First-principles data

Calculations on AuCoF6 (space group #2) with DFT-HSE06 yield a largest single-site spin moment (m_max) of 3.173 Bohr magnetons.

With mBEEF, we obtain for ordered InSe0.5S0.5(110) surface (space group #31) (7.6 Å slab) an IP of 6.00 eV.

Calculations on UPt(001) surface (space group #63) (6.0 Å slab) with PBEsol+SOC (remark: doubtful) yield a calculated bandgap energy of 0.00 eV. In experiments on bulk UPt (phase not stated), the band gap is 0 eV (a metal, no gap).

With DFT-HSE06, we obtain for a neutral As vacancy in Ga4NP2As (space group #25) (32-atom supercell, referenced to the pure elements) (remark: doubtful: it includes the strain energy of another functional's geometry) an energy of formation of 2.54 eV.

Calculations on La2S3 (lanthanum(III) sulfide) (space group #167) with DFT-r2SCAN yield a bulk modulus K of 59 GPa.

With DFT-r2SCAN, we obtain for CoPd3Ni4 (space group Pm) a DOS near E_F (about ±0.4 eV) of 0.983 states/eV per atom, a spin polarization near E_F of -71.52 % and a largest single-site spin moment (m_max) of 2.093 Bohr magnetons.

Calculations on Cd4Zn4S5Te3 (space group #156) with HISS yield a calculated E_gap (HOMO-LUMO) of 0.940 eV.

With DFT-PBEsol, we obtain for CeTiGe(100) surface (space group #139) (4.0 Å slab) a net spin moment of 0.65 μB per atom.